Formula & System & Theory & Remark & Solute-induced increase in specific grain boundary resistance [fΩ m²] & Specific resistance (resistance × area) [fΩ m²] & Mean reflection coefficient for electrons arriving from the (3 -4 0) grain [%] & Mean reflection coefficient for electrons arriving from the (2 -11 10) grain [%] & Landauer conductance per unit area [×10¹⁵ S/m²] \\
\hline
asymmetric 52.2° Σ75 (3 -4 0)/(2 -11 10) grain boundary of CsCl-type NiAl with interstitial oxygen & ML-potential energy ranking 45 of 141 (1 = lowest energy), solute loading 0.81 atoms per nm² & r²SCAN + Landauer transport & this method missed its lab check on pure metals' clean boundaries; may not be converged & 0.067 & 0.789 & 44.6 & 45.1 & 0.5683 \\